First-principles data

Random substitution of silicon by hafnium in hafnium disilicide (HfSi2) (Cmcm) (5.9 per 100 lattice sites, or 9% of the Si sites, atoms at rest, averaged over directions) was studied in r²SCAN + Kubo-Greenwood on PBEsol geometries (remark: not checked against measurements; many defects may have changed form on relaxing; a cell changed shape, which a film might not allow), where its ρ_res equals 179 μΩ cm and its concentration-normalised residual resistivity of the defects equals 30 μΩ cm per % of sites.
Within RPBE on rescaled PBEsol geometries, a freestanding 1-nm-thick (110)-oriented thin film of cobalt aluminide (CoAl) (Pm-3m) (5 atomic layers, 300 K, current along [001]) (remark: not checked against measurements) is found to have a ballistic conductance per unit width of 10.2 G₀/nm, a ballistic conductance per unit cross-sectional area of 0.779 ×10¹⁵ S/m², a bulk-normalized ballistic conductance per area of 1.67 and a conductivity relative to bulk at the same constant relaxation time of 1.30.